* reactant complex of the gas-phase ligand exchange Ta((CH3)3CN)(N(CH3)2)3 + Al(CH3)2Cl → Ta((CH3)3CN)(N(CH3)2)2Cl + Al(N(CH3)2)(CH3)2, singlet: ωB97X-D3(BJ) entropy with respect to the infinitely separated reactants (298 K, 1 bar) -211.5 J/(mol K), r(N–Al) for the extra bond linking the two reactants 1.91 angstrom, N-Al Mayer bond order (extra bond between the reactants) 0.72, Hirshfeld fragment charge (first reactant) 0.22 e
* monoclinic hafnia, Lu atom occupying a Hf lattice site paired with a Lu atom occupying a Hf lattice site (Lu_Hf–Lu_Hf), net spin 1 μB at charge -1 and 0 μB at charge -2, in a metastable form at charge -2: DD-r2SCAN (remark: one charge is never the lowest (negative U); the pair isn't bound at some charges; the host also self-traps holes; from an extrapolated curve; such barriers missed their lab check, and real ones can be far lower) classical barrier for hole capture at charge state -2 (configuration-coordinate diagram) 0.02 eV, hole capture barrier from Marcus theory (initial charge state -2) 0.01 eV
* amorphous In-Zn-O with In:Zn = 2:1, Zn atom (bonded to 4 O; 3.73 Å from the defect) at an O vacancy (charge +2; the missing O was bonded to 2 In and 1 Zn; nearest metals In at 2.1 Å, Zn at 2.4 Å, In at 3.0 Å, Zn at 3.0 Å and In at 3.2 Å): LAK on r2SCAN geometries (remark: such values missed their lab check; a learned potential made the glass; includes a lasting rearrangement of the glass) QCC C_Q for Zn-67 29.5 MHz
* non-crystalline In–Ga–Zn oxide with [In]:[Ga]:[Zn] = 1:3:6, Zn atom (bonded to 4 O; 3.43 Å from the defect) at an O vacancy holding two H (charge 0; as two H on metals; the missing O was bonded to 1 Ga and 3 Zn; nearest metals Ga at 1.6 Å, Zn at 2.1 Å, Zn at 2.2 Å, Zn at 2.7 Å and Zn at 3.4 Å): r2SCAN meta-GGA (remark: not checked against measurements; a learned potential made the glass; with the core hole its sign may differ) Zn 1s BE shift (initial state only) vs. mean Zn BE of the defect-free film -0.18 eV, initial-state Zn 1s core-level binding energy shift relative to the same atom in the defect-free structure 0.05 eV
* argutite (germania), Ga atom occupying a Ge lattice site paired with a Sb atom occupying a Ge lattice site (Ga_Ge–Sb_Ge), in its lowest form at each charge: HSE06 hybrid DFT (remark: not checked against measurements) minimum principal component of the elastic dipole tensor for q = 0 (positive = expansive) 11.1 eV, intermediate eigenvalue of the elastic dipole tensor in charge state 0 (positive for lattice expansion) 14.5 eV, P_1 in the 0 charge state (elastic dipole principal values ordered P_1 ≥ P_2 ≥ P_3, positive for dilatation of the crystal) 18.6 eV
* amorphous In-Zn-O with In:Zn = 1:2, In atom (with a share of the trapped electrons; neighbours O at 2.07, 2.08 and 2.32 Å; nearest metal In at 2.79 Å; 3.04 Å from the defect) at interstitial H (charge -1; as a hydroxyl; nearest metals Zn at 2.3 Å, Zn at 2.4 Å, In at 2.8 Å, Zn at 3.0 Å and In at 3.0 Å): r2SCAN meta-GGA (remark: such values missed their lab check, which had only other elements; a learned potential made the glass; it may ionize in a larger cell; metals trap two of the electrons, and in HSE06 such forms are almost never as stable as charge +1) C_Q (e²qQ/h) of ¹¹⁵In 370 MHz, η_Q 0.38
* additional Cl atom adsorbed on the Si-terminated (111) surface of CoSi2 carrying 9.9 preadsorbed Cl per nm², 1.12 nm² cell: rev-vdW-DF2 (remark: the surface itself rearranges; the layer rearranges into a lower form than its reference; the layer has a lower arrangement that the search missed; may include a further rebuilding of the surface) Bader charge on the adsorbate (net) -0.70 e, ΔWF on adsorption 0.10 eV, largest harmonic frequency of the adsorbed species 318 1/cm
* non-crystalline In–Ga–Zn oxide with [In]:[Ga]:[Zn] = 2:1:3, Ga atom (bonded to 5 O; 3.33 Å from the defect) at an O vacancy (charge 0; the missing O was bonded to 3 In and 1 Zn; nearest metals Zn at 1.9 Å, In at 1.9 Å, In at 2.1 Å, In at 2.3 Å and Ga at 3.3 Å): LAK on r2SCAN geometries (remark: such values missed their lab check; a learned potential made the glass) C_Q(⁷¹Ga) 11.5 MHz
* h-BN (space group P63/mmc), C on B's site next to C on N's site, at the measured lattice, charge -1, C2v symmetry, atom: one of the defect's two C, with 1 C and 2 N as neighbours: r2SCAN meta-GGA maximum eigenvalue of the atom's 3×3 on-site Hessian block (all other atoms frozen) 62.6 eV/Å², second-largest eigenvalue of the single-atom Hessian (all other atoms frozen) 50.1 eV/Å², smallest eigenvalue of the on-site force-constant matrix with all other atoms held fixed 4.76 eV/Å²
* polar orthorhombic (Pca21) Hf0.75Zr0.25O2 with Ca on 6.25% of the cation sites and compensating vacancies on 3.12% of the O sites, stress-free, one quasi-random Hf23Zr7Ca2O62 cell: HSE06 hybrid DFT (remark: not checked against measurements) average high-frequency dielectric constant ε_∞ 4.35
* missing oxygen atom in amorphous In-W-Zn oxide with In, W and Zn in the atomic ratio 3:1:2, mean over 3 sites with 2 In + 1 Zn around the O site, Fermi level at the conduction band minimum, against ½O2: HSE06 hybrid DFT (remark: a learned potential made the glass; not checked against measurements; single trapped electrons weren't searched, and may be lower in hybrids) E_f (q = +2) 3.87 eV
* β-gallium(III) oxide (space group C2/m), C atom occupying an O lattice site paired with a Cl atom occupying an O lattice site (C_O–Cl_O), charge 0, spin 1/2, on the O site with 3 Ga at a mean 1.91 Å and the O site with 4 Ga at a mean 2.01 Å, about Cs symmetry, nucleus: O with 3 Ga at 1.83 to 1.96 Å, 2.98 Å from the atom with the most spin, mean of 2 alike: HSE06 hybrid DFT (remark: this charge is never the stable one) ¹⁷O HFC principal value A_ii (lowest in magnitude) -17.8 MHz, ¹⁷O A-tensor eigenvalue of intermediate magnitude -18.1 MHz, principal component of A(¹⁷O) with the largest absolute value -37.0 MHz, core-polarization contribution to the ¹⁷O isotropic hyperfine coupling constant 4.76 MHz
* splitting of surface-bound WOF4 into adsorbed WOF3 and one fluorine adatom on the silicon-terminated (112) face of tetragonal WSi2 precovered with 18.5 tungsten atoms per square nanometer, 1.24 nm² cell: harmonic transition-state theory on rev-vdW-DF2 (remark: this method missed its lab check on clean surfaces' barriers; an adsorbed state may be short-lived; it may split as it lands; the layer is metastable; only an estimate, as no saddle converged; may be too fast, as any rise to the separated fragments isn't counted) log10(k_f/s⁻¹) at 200 °C 12.5, log10(k_f/s⁻¹) at 300 °C 12.6, log10(k_f/s⁻¹) at 400 °C 12.6
* tetragonal iridium oxide (space group P42/mnm), Pd atom occupying an O lattice site (Pd_O), rich limits set by the pure elements or spontaneous vacancies, ignoring other compounds: PBEsol on r2SCAN geometries (remark: not checked against measurements) solution energy of Pd under Ir-rich conditions, relative to bulk Pd 4.96 eV, solution energy of Pd under O-rich conditions, relative to bulk Pd 6.29 eV
* 4H-silicon carbide, C antisite on the Si site paired with a Mg atom occupying a Si lattice site (C_Si–Mg_Si), 4H polytype, charge +1, Cs symmetry, atom: the defect's C, with 3 C as neighbours: r2SCAN meta-GGA (remark: the ground state's spin is unsure) highest local vibrational mode (LVM) frequency with only this atom allowed to move 978 1/cm, middle principal Einstein frequency of the atom with the rest of the lattice held fixed 802 1/cm, lowest principal Einstein frequency of the atom with the rest of the lattice held fixed 614 1/cm
* O vacancy occupied by a single H atom in amorphous Al-Sn-Zn-O (Al:Sn:Zn = 1:2:4), mean over sites: HSE06 (relaxed in HSE06) + transition-state theory with r2SCAN prefactors (remark: a learned potential made the glass; not checked against measurements) common logarithm of the jump frequency in s⁻¹, lowest-barrier step from H on a metal to a hydroxyl group, charge +1, 100 °C -2.1, common logarithm of the jump frequency in s⁻¹, lowest-barrier step from H on a metal to a hydroxyl group, charge +1, 250 °C 2.4, common logarithm of the jump frequency in s⁻¹, lowest-barrier step from H on a metal to a hydroxyl group, charge +1, 400 °C 4.9